First-principles data

AuAg3 (010) surface (C2/m), 8.6 Å film
functional: PBEsol
mean density of states in a window of roughly ±0.2 eV centred on E_F: 0.307 states/eV per atom

CaMgGe (100) surface (Pnma), 7.4 Å film
functional: MS-PBEl
electron affinity χ: 1.8 eV

Ag4Bi3SbO4S4 (I4mm)
functional: HSE06+D3
remark: doubtful: the cell and its end members may not have kept one structure
enthalpy of mixing ΔH_mix from the P4/nmm end members AgBiOS and AgSbOS: -8.187 meV atom⁻¹

Tl2ReCl2Br4 (110) surface (C2/m), 23.0 Å film
functional: r²SCAN
remark: not the ground state
electron affinity χ: 4.7 eV

MnBiO4 (010) surface (Cmmm), 10.1 Å film
functional: r²SCAN+rVV10
remark: doubtful: it includes the strain energy of another functional's geometry
specific surface energy: 0.9 J/m^2

YFe2Ge2 (I4/mmm), (100) surface, 5.9 Å film
functional: PBEsol
mean nearest-neighbour (NN) spacing: 2.411 Å
slab thickness between the outermost nuclei: 4.369 Å
shortest interatomic contact: 2.229 Å

ordered Ga0.8Al0.2As0.8Sb0.2 (R3m), neutral Va_{As} center (site 2 of 4), 30-atom cell, from the pure elements
functional: SOGGA
remark: doubtful: it includes the strain energy of another functional's geometry
ΔE_f: 3.8 eV

CoNiCu4 (Cm), (010) surface, 3.7 Å film
functional: LDA
vacuum work function: 4.6 eV

CsRbH2Br3Cl (C2)
functional: PBEsol
transverse acoustic velocity v_T in polycrystalline form: 1.253 km s⁻¹
Debye temperature from elastic constants: 132.8 K

Ta2Ru5Co (P4/mmm)
functional: r²SCAN+rVV10
mean density of states in a window of roughly ±0.4 eV centred on E_F: 1.065 states/eV per atom

TaNb3Mo (P-1), vanadium incorporated on the tantalum sublattice, 1 in 6
functional: PBEsol
ΔE_sub: 0.3 eV

ZrNi5Al4 (110) surface (P4/mmm), 8.2 Å film
functional: EAM (force field)
specific surface energy: 1.3 J/m^2